First-principles data

| crystal | system | method | remark | result |
|---|---|---|---|---|
| the reaction Ir(cod)(Cp)* → Ir(cyclo[CCHCHCHCH])(cod)* + H* on Ir(211) precovered with 5.5 H per nm² | 1.82 nm² cell, cod: 1,5-cyclooctadiene | optB88-vdW//rev-vdW-DF2 | the same calculation in rev-vdW-DF2 missed its lab check on clean surfaces' barriers; an adsorbate's ring lies on the surface, and has nearly left its metal; the barrier may be far too high, as the path may not begin at the reactant's lowest pose | E_a from the adsorbed reactant 0.66 eV |
| surface reaction C2H5* → CH3CH* + H* on aluminum-terminated D023-ZrAl3(110) | - | RPBE//rev-vdW-DF2 | - | E_a from the adsorbed reactant 1.38 eV |
| reaction MoCp(CO)2(NO)* → Mo(cyclo[CCHCHCHCH])(CO)2(NO)* + H* on Mo(321) precovered with 10.8 NH per nm² | simulation cell of 1.67 nm² in the surface plane | rev-vdW-DF2 | this method missed its lab check on clean surfaces' barriers; the surface itself rearranges; an adsorbed state may be short-lived; it may split as it lands; the barrier may be far too high, as the path may not begin at the reactant's lowest pose | E_a from the adsorbed reactant 1.26 eV |
| the reaction CH3CH(CH3)OH* → CH3C(CH3)OH* + H* on Rh(111) precovered with 1.9 (Cp) per nm² | 1.57 nm² cell | optB88-vdW//rev-vdW-DF2 | the same calculation in rev-vdW-DF2 missed its lab check on clean surfaces' barriers | E_a from the adsorbed reactant 0.87 eV |
| the reaction Ru(dmpd)2* → Ru(CH3C(CH)CHC(CH2)CH3)(dmpd)* + H* on Ru(10-15) precovered with 1.2 dmpd per nm² | 1.69 nm² cell, dmpd: 2,4-dimethylpentadienyl | RPBE//rev-vdW-DF2 | an adsorbed state may be short-lived; the reactant is unbound in this method, so this means little | E_a from the adsorbed reactant 0.26 eV |
| the reaction AlF3* → AlF2* + F* on Al-terminated Al3Ta(110) precovered with 8.6 C per nm² | 1.4 nm² cell | r2SCAN+rVV10//rev-vdW-DF2 | the same calculation in rev-vdW-DF2 missed its lab check on clean surfaces' barriers; the surface itself rearranges; the layer rearranges into a lower form than its reference; the layer has a lower arrangement that the search missed; counts from the reactant's rearranged layer; the top may be too high, as its layer is in a higher form than the reactant's; may include a further rebuilding of the surface | E_a from the adsorbed reactant 0.41 eV |
| the reaction CH2CHNCH* → CHCHNCH* + H* on Al-terminated NiAl(100) | - | rev-vdW-DF2 | this method missed its lab check | E_a from the adsorbed reactant 0.76 eV |
| dissociation of adsorbed SiI3CH3 into adsorbed CH3 and SiI3 on the Si-terminated Mo5Si3(110) surface | - | RPBE//rev-vdW-DF2 | only an estimate, as no saddle converged; the reactant is unbound in this method, so this means little | E_a from the adsorbed reactant 0.90 eV |
| reaction Ru(acac)3* → Ru(acac)2* + acac* on Al-terminated RuAl(100) precovered with 14.9 Al per nm² | 1.61 nm² cell, acac: acetylacetonate | optB88-vdW//rev-vdW-DF2 | the same calculation in rev-vdW-DF2 missed its lab check on clean surfaces' barriers; the layer is metastable | E_a from the adsorbed reactant 0.34 eV; E_a,app (from the gas-phase reactant) -3.92 eV |
| the reaction CHCHC* → CHC* + CH* on Al-terminated Ni2Al3(10-11) | - | optB88-vdW//rev-vdW-DF2 | the same calculation in rev-vdW-DF2 missed its lab check; a much lower path may exist | E_a from the adsorbed reactant 1.53 eV |
| the reaction SiHF2* → SiHF* + F* on Si-terminated HfSi(210) (axes b < c < a) | - | RPBE//rev-vdW-DF2 | - | E_a from the adsorbed reactant 0.30 eV |
| reaction HfCpCl3* → HfCl3* + (Cp)* on Hf/N-terminated HfN(100) | - | rev-vdW-DF2 | this method missed its lab check; DFT didn't follow the whole path | E_a from the adsorbed reactant 0.81 eV; E_a,app (from the gas-phase reactant) -2.66 eV |
| Co(CH2CHCH2)(CO)3* → Co(CO)3* + CH2CHCH2* on Si-terminated CoSi2(111) with 5.4 CH3 nm⁻² preadsorbed | simulation cell of 1.49 nm² in the surface plane | rev-vdW-DF2 | this method missed its lab check on clean surfaces' barriers; the surface itself rearranges; the barrier may be far too high, as the path may not begin at the reactant's lowest pose; a lower path may have been missed | E_a from the adsorbed reactant 2.11 eV |